crystal; space group; system; functional; remark; result
PbHgSeTe; P4/mmm; at 4 GPa; DFT-PBEsol; -; "density of states within about 0.2 eV of the Fermi energy 0.253 states/eV per atom; average band velocity magnitude at E_F 7.405 10⁵ m/s"
CdZnO2; P4/mmm, No. 123; using the MgZnO2 cell parameters; DFT-PBE; doubtful; density of states within about 0.2 eV of the Fermi energy 0.024 states/eV per atom
InGa2Al2As5; Cm, No. 8; -1% uniaxial strain parallel to [010]; DFT-PBE; -; cell volume per atom 24.7 Å³/atom
Al3AsSb2; Imm2, No. 44; -; PET-OMAD-S (machine-learned potential); -; lowest optical phonon frequency at Γ (imaginary shown as negative) 64.08 cm-1